DFT results

WC run on TaZrScO6 (P4_2nm, #102) finished: hole effective mass (harmonic mean over directions) = 1.971 m0
MN15-L run on ordered Sn0.75Ge0.25SSe (P222, #16) finished: hole effective mass (harmonic mean over directions) = 2.888 m0